Calculated properties

Sr₃Ga₃Ge₂SbO₁₄ [P321, trigonal] | DD-RSH-CAM | calculated minimum direct band gap: 7.262 eV
Pt2Ag5 [C2/m] | r2SCAN+rVV10 | volume per atom: 16.3 Å³ per atom
Cs₄BeBi₂ [R-3m, rhombohedral] | v2-sregTM | hole conductivity effective mass (directional harmonic mean): 1.349 mₑ
CaZrB4 [P6/mmm] | rev-vdW-DF2 | volume per atom: 11.2 Å³ per atom
Sr₂Ir₂GaSn [P4mm, tetragonal] | r2SCAN meta-GGA | mass density: 8.364 g/cm3 | mean nearest-neighbour distance: 2.789 Å | unit-cell parameter a: 4.444 Å | lattice constant c: 7.521 Å | Sn-site bond length averaged over the 4 nearest neighbours: 2.667 Å
Mo₂SiGe [Pmmm, orthorhombic] | HSE06 hybrid DFT | volume per atom: 14.8 Å³ per atom
BeCN₂ [I-4m2, tetragonal], at p = 10 GPa | HSE06 hybrid DFT | volume per atom: 8.8 Å³ per atom
Ba₂Ca₂BiTe₂Br [I4/mmm, tetragonal] | B1WC | calculated bandgap energy: 1.19 eV
MgHf₂Au₃ [P4/mmm, tetragonal] | DFT-LDA | density of states N(E) averaged over approximately EF ± 0.2 eV: 0.779 states/eV per atom
MgAl2HfO6 [R3] | r2SCAN meta-GGA | Voigt–Reuss–Hill shear modulus: 109.8 GPa | Hill Young's modulus EH: 277.4 GPa | C11: 392.4 GPa | C12: 168.5 GPa | C13: 96.38 GPa
Sc4PAsBi2 [P2/m] | r2SCAN meta-GGA | shortest Sc nearest-neighbour distance: 2.705 Å | longest Sc bond length in the first coordination shell: 3.001 Å
Mg4STe3 [Pmm2] | r2SCAN meta-GGA | low-frequency dielectric constant: 7.3